La(CN$_{2}$)Cl (P2$_{1}$/m)
functional: r²SCAN
ε$_{∞}$ (r2SCAN): 4.41

CdAl2Se4 (Fd-3m)
functional: r2SCAN+rVV10
density ρ: 5.05 g/cm³
E$_{coh}$: 3.72 eV/atom
measured: density 5.13 g/cm³ (spinel, high-pressure phase, made at 4.5 GPa and 400 C, X-ray density)

CeMgGa (P$\bar{6}$2m)
functional: r²SCAN
calculated band gap: 0.00 eV

InRe$_{3}$Se$_{4}$Br$_{2}$ (C2/m)
functional: HSE06
calculated band gap: 2.02 eV

ZnMnWBr$_{7}$ (C222$_{1}$)
functional: r2SCAN+U+rVV10
cell volume per atom: 29.0 A^3/atom

CoMo(OH)$_{6}$ (P2$_{1}$)
functional: r2SCAN+U+rVV10
E$_{form}$: -1.27 eV/atom

Mn3CrS4 (C2/c)
functional: r²SCAN
calculated band gap: 0.00 eV

Ba$_{2}$TaMoO$_{6}$ (Fm$\bar{3}$m)
functional: r²SCAN
ΔE for the lowest-energy site swap of two unlike atoms: 0.58 eV

FeWN2 (P63/mmc)
functional: r²SCAN
cell volume per atom: 9.8 A^3/atom

ScNbF6 (Fm-3m)
functional: r²SCAN
density ρ: 3.05 g/cm³
formation energy ΔE$_{cp}$ relative to the most competing phases: 91 meV atom⁻¹
E$_{coh}$: 5.56 eV/atom

RbKAgAs (Ama2)
functional: a fit to the RPA's screening (on r2SCAN's bands)
inverse screening length: 1.13 Å⁻¹

PdGeF6 (R-3)
functional: r2SCAN+rVV10
density ρ: 5.05 g/cm³
formation energy ΔE$_{cp}$ relative to the most competing phases: -83 meV atom⁻¹
E$_{coh}$: 3.96 eV/atom